{"formula": "monoclinic Mg(ClO4)2 (anhydrous magnesium perchlorate)", "sg": "P21/c, #14", "xc": "r²SCAN", "band gap pressure coefficient [meV/GPa]": 99.1, "calculated V(dE_g/dV) [eV]": -3.20, "calculated logarithmic volume derivative of the minimum direct bandgap [eV]": -3.70, "bulk modulus [GPa]": 32.3}